DFT results

We ran PBE+rVV10L on an ultrathin sheet of TaNbSeSTe2 (remark: doubtful: it includes the strain energy of another functional's geometry) and found that its E_mix (reference: TaNbSe2Te2 and TaNbS2Te2 sheets of the same type) is -1.293 meV per atom.